First-principles data

Tl2Mn3F8 in C2/m by r2SCAN+U+rVV10 => mass per unit volume 5.37 g/cm³, formation energy with respect to competing phases 77 meV/atom